Within rVV10, a neutral Hf monovacancy (VHf) in HfPtSe2Te2 [P3m1] (24-atom simulation cell) is found to have a D(E) averaged from about 0.4 eV below to about 0.4 eV above EF of 0.416 states/eV per atom.
Within DFT (LDA), a sheet of TaSnSe4 [P2/m] (1 layer) is found to have a vacuum work function of 5.56 eV.
Within DFT-PBE, the (0 1 0) surface plane of Cs4F5Rb [C2/m] (slab thickness = 8.5 Å) is found to have an EA of 0.86 eV.
The (0 0 1) surface plane of AlO3Sc [C2/m] (slab thickness = 19.2 Å) was studied in RPBE (remark: doubtful: it includes the strain energy of another functional's geometry), where its specific surface energy equals 0.89 J m⁻².
BCZr2 [R-3m] was studied in PET-OMat-S (machine-learned potential), where its G_VRH equals 98.45 GPa, its Young's modulus (Voigt–Reuss–Hill average) equals 249.9 GPa, its elastic tensor component C11 equals 307.8 GPa, its elastic tensor component C12 equals 123.5 GPa, its elastic tensor component C13 equals 124.0 GPa and its elastic tensor component C33 equals 269.6 GPa.
Within DFT-PBE, a neutral Ge antisite on the Sn site (GeSn) in Ge7Si5Sn2 [Imm2] (28-atom simulation cell, with respect to the elemental phases) (remark: doubtful: it includes the strain energy of another functional's geometry) is found to have an E_f of -0.42 eV.
Within DFT-PBEsol, the neutral Co self-interstitial (Co_i) in Co3NiSi8 [Cmmm] (24-atom simulation cell) is found to have a maximum change in position of a host atom of 0.087 Å.
Ag2AlCu [P3m1] was studied in DFT-PBEsol, where its D(E) averaged from about 0.2 eV below to about 0.2 eV above EF equals 0.202 states/eV per atom, its G_VRH equals 43.46 GPa, its Young's modulus (Voigt–Reuss–Hill average) equals 116.5 GPa, its elastic tensor component C11 equals 180.7 GPa, its elastic tensor component C12 equals 95.49 GPa and its elastic tensor component C13 equals 84.35 GPa.